Calculated properties

When ordered Sn₀.₂₅Ge₀.₇₅Te (Pm-3m, No. 221) is calculated with GGA-PBEsol (remark: doubtful: the cell and its end members may not have kept one structure), the mixing enthalpy with respect to Fm-3m SnTe and Fm-3m GeTe is 23.72 meV per atom.